Simulation summary

At the DFT-HSE06 level, SnGaPdSc₃ in I4/mmm shows a volume of 20.0 Å³ per atom.
At the DFT-HSE06 level, the (110) surface of MgTaPt2 in P4/mmm (6.1 Å film) (remark: doubtful) shows a density of electronic states g(E) within roughly 0.2 eV on either side of the Fermi level of 0.447 states/eV per atom.
According to r²SCAN+D3(BJ)+SOC, the (11-20) Nb₂CSi surface in P6₃/mmc (6.4 Å thick film) (remark: doubtful: it includes the strain energy of another functional's geometry) has a γ_surf of 2.88 J/m².
At the SOGGA level, Se substituting for S in TiCu3S4 in P-43m (1 in 16) shows a ΔE_sub of 0.25 eV.
According to rVV10, a sheet of Cr3CoTe8 in C2/m (2 layers) has a workfunction of 5.11 eV.
At the mBEEF level, CoFeSn₂Zr₂ in P42₁2 shows a theoretical VBM–CBM gap of 0.00 eV.
At the DFT-HSE06 level, a neutral Y vacancy (V_Y) (next to 4 Mg and 8 Y) in Y₂MgCa in P4mm (32-atom cell, chemical potentials of the pure elements) (remark: doubtful: it includes the strain energy of another functional's geometry) shows a formation energy of 1.90 eV.
According to vdW-DF-cx, the (100) RbSb surface in P2₁2₁2₁ (10.8 Å thick film) has an electron affinity χ of 2.47 eV.
At the DFT-HSE06 level, the (100) surface of RbHS in Cmcm (4.9 Å film) shows a γ_surf of 0.13 J/m².
At the BLYP level, the (001) surface of Cu4MnSe4 in I-42m (16.7 Å film) (remark: doubtful: it includes the strain energy of another functional's geometry) shows a γ_surf of 0.37 J/m².
According to DFT-r2SCAN, the (11-20) Y₂RbCsSe₄ surface in P-6m2 (6.3 Å thick film) has an electron affinity χ of 2.21 eV.
At the DFT (LDA) level, a two-dimensional structure of ScTe₃ in Cmcm (2L) shows a density of electronic states g(E) within roughly 0.2 eV on either side of the Fermi level of 0.269 states/eV per atom.
At the DFT-PBEsol level, the (010) NiCoTi₂Si₂ surface in Pmc2₁ (20.7 Å thick film) shows a workfunction of 3.78 eV.
According to WC, the (110) Ni₂PdPtFe₂ surface in P4/mmm (7.4 Å thick film) has a total magnetic moment per atom of 1.31 Bohr magnetons per atom.
At the DFT-HSE06 level, the (11-20) CsClF₆ surface in R-3 (7.9 Å thick film) shows a theoretical minimum vertical band gap of 4.936 eV.
At the DFT (LDA) level, Co₂Sc₅ in C2/c shows a density of electronic states g(E) within roughly 0.4 eV on either side of the Fermi level of 1.146 states/eV per atom.